First-principles data

According to PBEsol, Zn2HgCdS4 [Cm] has a conduction-band effective mass of 0.11 m₀.
According to PBE, the (11-20) surface of MoSi3C4 [P3m1] (6.2 Å film) has a mean nearest-neighbour distance of 1.837 Å, a slab thickness d between the centres of the outermost atoms of 4.984 Å and a shortest interatomic contact of 1.763 Å.